With PBEsol, we obtain for a 2D slab of ZrS₂ (zirconium disulfide) (+3% in-plane biaxial strain) an EA of 5.9 eV.

Calculations on a 2D slab of MgBeCl₄ with PBE yield an EA of 2.1 eV.

Calculations on a 2D slab of ZrNCl (zirconium nitride chloride) with PW91 yield an EA of 4.7 eV.

With PBE, we obtain for a 2D slab of Mo₂SeS₃ (+1.6% in-plane biaxial strain) an EA of 4.4 eV.

With HSE06@PBE, we obtain for a sheet of Ge2SeTe (+2% biaxial strain in its plane) an EA of 3.5 eV.

With r2SCAN, we obtain for a 2D slab of CdMnCl₄ an EA of 3.7 eV.

Calculations on a 2D slab of SnO (tin monoxide) with HSE06@PBE yield an EA of 2.7 eV.

With LDA, we obtain for a 2D slab of SnGeSe₂ an EA of 4.3 eV.

With PBEsol, we obtain for a 2D slab of In₂TeSe (+1.5% in-plane biaxial strain) (remark: doubtful) an EA of 4.6 eV.

With HSE06@PBE, we obtain for a 2D slab of WMoS₂Se₂ (+2.25% in-plane biaxial strain) an EA of 3.8 eV.

Calculations on a sheet of PtSe2 (+0.5% uniaxial strain in its plane, at right angles to a shortest lattice vector) with PBEsol yield an EA of 4.4 eV.

With PBEsol, we obtain for a 2D slab of GaSbSeTe₂ (remark: doubtful) an EA of 5.1 eV.

Calculations on a 2D slab of InGaTe₂ with HSE03 (remark: doubtful) yield an EA of 4.0 eV.

Calculations on a 2D slab of BiSbSe₃ (+2.4% in-plane biaxial strain) with PBEsol yield an EA of 5.4 eV.

With LDA, we obtain for a 2D slab of Al₄TeSeS₂ (remark: doubtful) an EA of 4.2 eV.

Calculations on a 2D slab of MoS₂ (molybdenum disulfide) (+1.2% in-plane biaxial strain) with PBE yield an EA of 4.5 eV.

With HSE06, we obtain for a sheet of Mo2Se3Te (remark: doubtful) an EA of 3.5 eV.

With HSE06, we obtain for a 2D slab of Cd₂SSe (remark: doubtful) an EA of 4.3 eV.

With PBE, we obtain for a 2D slab of BiInSe₃ (+0.8% in-plane biaxial strain) (remark: doubtful) an EA of 5.1 eV.

With r2SCAN, we obtain for a sheet of TiCl3 an EA of 5.2 eV.

Calculations on a 2D slab of HfS₂ (hafnium disulfide) (uniaxially strained by +4% along a shortest lattice vector, transverse dimensions unchanged) with PBE yield an EA of 5.0 eV.

Calculations on a 2D slab of As₂Se₃ (arsenic triselenide) with r2SCAN (remark: doubtful: it relaxed to a cell whose proportions differ from the given one's by over 8%) yield an EA of 3.6 eV.

With PBE, we obtain for a 2D slab of InTe (indium monotelluride) an EA of 3.7 eV.

With PBE+D3, we obtain for a 2D slab of GaTe (gallium telluride) an EA of 3.9 eV.

Calculations on a sheet of ZrSn2S3Se3 with PBEsol (remark: doubtful) yield an EA of 5.7 eV.

Calculations on a 2D slab of SnTe (tin telluride) with HSE06@PBE yield an EA of 3.3 eV.

Calculations on a 2D slab of Sc₄SeS₅ with rev-vdW-DF2 (remark: doubtful) yield an EA of 5.4 eV.

With rev-vdW-DF2, we obtain for a 2D slab of GeSb₂Se₄ (remark: doubtful) an EA of 5.9 eV.

Calculations on a 2D slab of MoS₃ (molybdenum trisulfide) with LAK yield an EA of 5.5 eV.

With PW91, we obtain for a 2D slab of GaS (gallium(II) sulfide) (with the lattice vectors of GaSe) an EA of 4.8 eV.

Calculations on a 2D slab of HfTiS₆ with HSE06 (remark: doubtful) yield an EA of 4.8 eV.

Calculations on a 2D slab of BiSb₃Se₂Te₄ with PBEsol yield an EA of 4.4 eV.